Simulation summary

| formula | case | method | remark | molecular adsorption energy (negative if bound) [eV] |
|---|---|---|---|---|
| amorphous Si<sub>3</sub>N<sub>4</sub> surface with 4.3 NH<sub>2</sub> nm⁻² and 4.3 NH nm⁻² | H2O adsorbed on a full inhibitor layer of methanesulfonic acid (bound by MeSO3H + NH2* → CH3SO3* + NH3; 3.4 per nm²), 1.16 nm² cell | optB88-vdW//r²SCAN+rVV10 | r2SCAN+rVV10 missed its lab check on layers' densities and losses; one patch of a glass that a learned potential made; the slab has a lower form | -0.62 |
| methylated amorphous SiO2 (a model of SiOCH), with 2.8 Si-CH3 and 1.4 OH per nm² | SnCl4 adsorbed, 1.45 nm² cell | optB88-vdW//r²SCAN+rVV10 | not checked against measurements; one patch of a glass that a learned potential made; the slab may have a lower form | -0.66 |
| amorphous HfO<sub>2</sub> with 6.7 OH per 100 Å² of surface | trichloro(cyclopentadienyl)hafnium adsorbed, 1.19 nm² cell | optB88-vdW//r²SCAN+rVV10 | not checked against measurements; one patch of a glass that a learned potential made | -2.20 |
| bare Ru(0001) slab | bis(ethylcyclopentadienyl)ruthenium adsorbed on a full inhibitor layer of C6H6 (bound by C6H6 → C6H6*; 2.5 per nm²), less one molecule per cell,, 1.57 nm² cell | r²SCAN+rVV10 | not checked against measurements | -0.95 |
| AlN(0001) slab in which three of every four top aluminum atoms carry NH<sub>2</sub> and the fourth carries NH<sub>3</sub> | acetylacetone (enol) adsorbed, 1.00 nm² cell | r²SCAN+rVV10 | not checked against measurements; the polar slab has an unscreened field | -0.62 |
| bare Cu(111) slab | RuO4 adsorbed on a full inhibitor layer of methanethiol (bound by MeSH → CH3S* + ½ H2; 6.1 per nm²), 1.48 nm² cell | optB88-vdW//r²SCAN+rVV10 | not checked against measurements; the adsorbed precursor is ionized, so this holds only at about one per cell | -0.94 |
| bare W(110) | MoCl5 adsorbed on a full inhibitor layer of butanethiol (bound by BuSH → C4H9* + S* + ½ H2; 2.7 per nm²), 1.48 nm² cell | rev-vdW-DF2//r²SCAN+rVV10 | not checked against measurements; the inhibitors move aside, over an unknown barrier | -4.25 |
| bare TiN(100) | MoO2Cl2 adsorbed on a full inhibitor layer of benzenethiol (bound by PhSH → C6H5S* + ½ H2; 2.8 per nm²), less one molecule per cell,, 1.78 nm² cell | rev-vdW-DF2//r²SCAN+rVV10 | not checked against measurements; its electronic state is in doubt | -3.54 |
| amorphous TiO<sub>2</sub> with 4.1 OH per 100 Å² of surface | HfCl4 adsorbed on a full inhibitor layer of pyridine (bound by pyridine + H* → C5H6N*; 1.4 per nm²), 1.46 nm² cell | optB88-vdW//r²SCAN+rVV10 | not checked against measurements; includes a rearrangement of the surface; one patch of a glass that a learned potential made; the reference layer relaxed to a lower form | -1.62 |